crystal, symmetry, system, functional, remark, result
monoclinic Ge5 Se1 Te4, "C2/m, #12", -, r²SCAN+SOC, "The undoped crystal's own electrons and holes change the coefficient by 10 μV/K or more up to 10¹⁸ per cm³ at 300 K, up to 10¹⁹ at 600 K and up to 10²⁰ at 900 K, and the second set's often at heavier doping and lower temperature too. Those values hang on the gap, and on giving electrons and holes the same relaxation time. r2SCAN usually makes a gap too narrow. HSE06 gives these bands a gap of 0.28 eV", "intrinsic charge-carrier density (ni, 300 K) 5.1e+17 per cm³; intrinsic charge-carrier density (ni, 600 K) 6.1e+18 per cm³; intrinsic charge-carrier density (ni, 900 K) 2.8e+19 per cm³"
orthorhombic As1 Er1 Se1, "Pnma, #62", temp. 600 K, DFT-r2SCAN, -, frequency at 50% cumulative lattice thermal conductivity 76 1/cm; frequency at 90% cumulative lattice thermal conductivity 142 1/cm
CaTaNbO6, P-31c, holes, HSE06+SOC, -, "S (900 K, doping 1e+18 cm⁻³) 868 uV/K; S (900 K, doping 1e+19 cm⁻³) 669 uV/K; S (900 K, doping 1e+20 cm⁻³) 471 uV/K; S (900 K, doping 1e+21 cm⁻³) 273 uV/K"
olivine-type Mg2GeSe4, -, -, DFT-r2SCAN, -, E_hull 0.0 meV per atom; cohesive energy Ec 3.48 eV atom⁻¹; volumetric mass density 4.32 g cm⁻³